Simulation summary

formula & case & functional & remark & shortest nickel–fluorine bond length [Å] & largest nickel–fluorine bond distance [Å] & minimum Ni–O(H2O) bond distance [Å] & longest Ni–O(aqua) distance [Å] \\
\hline
NiF$_{4}$(H$_{2}$O)$_{2}$²⁻ (aq) & distorted octahedral, triplet & B3LYP-D4/C-PCM with no outer waters & a species may have a lower form & 1.974 & 2.045 & 2.274 & 2.283 \\
[NiF$_{3}$(H$_{2}$O)$_{3}$] in water & doublet state, octahedral geometry & B3LYP-D4/C-PCM with no outer waters & - & 1.807 & 1.819 & 1.959 & 2.127 \\